DFT results

(101)-oriented alpha-cristobalite SiO₂ with 4.9 Q3 Si-OH surface sites per nm², band of the N-N stretch of NH2 bonded to Hf and N (mixed with the wag of NH2 bonded to Hf and N; one mode per cell) at the reacting site after the step O-HfCl3* + N2H4 → O-HfCl2(NHNH2)* + HCl (earlier: HfCl4 binds at O-H and loses Cl as HCl), cell area 1.6 nm² / r2SCAN+rVV10 (remark: the product may have lower forms) / mean length of the stretching bonds: 1.446 Å / Cartesian force constant between the bond's two atoms (along the bond): 19.5 eV/Å² / share of the named motion in the band: 50 %
otherwise H-covered Si(110), band of the symmetric N-H stretch of NH2 bonded to Si (one mode per cell) at the reacting site after the step NH3(g) → NH2* + H* (at two bonded surface atoms (bare Si and bare Si)), 1.3 nm² cell / rev-vdW-DF2 (remark: the product may have lower forms) / mean length of the stretching bonds: 1.021 Å